Ge2 Pt1 [Pnnm]
functional: HISS
density of states within about 0.2 eV of the Fermi energy: 0.316 states/eV per atom

Ga2 Sc1 Sr1 Zn2 [P-3m1]
functional: LDA+U+SOC
density of states within about 0.2 eV of the Fermi energy: 0.426 states/eV per atom